Computed values

Calculations on KAs4O6I in P6/mmm with r2SCAN+rVV10 yield a K/μ of 2.11, a vl of 4.11 km/s, a speed of sound (transverse waves) of 2.22 km/s, a vm of 2.47 km/s, a Debye temperature (ΘD) of 280 K and a κ_min of 0.69 W m⁻¹ K⁻¹.

Calculations on Sc6CS5 in C2/m with r2SCAN (remark: metallic, and in good metals electrons carry most of the heat) yield a K/μ of 1.46, a vl of 7.51 km/s, a speed of sound (transverse waves) of 4.49 km/s, a vm of 4.97 km/s, a Debye temperature (ΘD) of 575 K and a κ_min of 1.4 W m⁻¹ K⁻¹.